Calculated properties

At the r2SCAN level, copper scandium oxide (Cu$_3$Sc$_4$O$_8$) (R-3m, No. 166) shows a shear modulus of 38 GPa and a Young's modulus of 102 GPa.

According to r2SCAN, the (010) surface of disilicon dinitride oxide (Si$_2$ON$_2$) (Ima2, No. 46) has a surface energy of 2.32 J/m2.

According to HSE06, Rb2HfSi3O9 (P63/m) has a calculated least direct gap of 6.88 eV.

According to r2SCAN, the (212) surface of nickel copper zinc germanide (Ni$_2$Cu$_2$Zn$_3$Ge) (Pmmn, No. 59) (remark: on (212), nearest to Ni) has a barrier to splitting gaseous H2 in r2SCAN of 0.06 eV.

According to r2SCAN, Be3B2N4 (P63mc) has an electronic permittivity by r2SCAN of 4.47.

At the r2SCAN level, magnesium scandium aluminum selenide (MgScAlSe$_4$) (Imma, No. 74) shows a calculated band gap of 0.97 eV.

According to r2SCAN, a neutral O vacancy in Cu2W4O11Te2 (I4/mmm) (O-rich) has a defect formation energy of 4.30 eV.

According to r2SCAN, intermetallic La$_6$IrGa$_2$ (P-62m, No. 189) has a volume of 29.2 Å³/atom.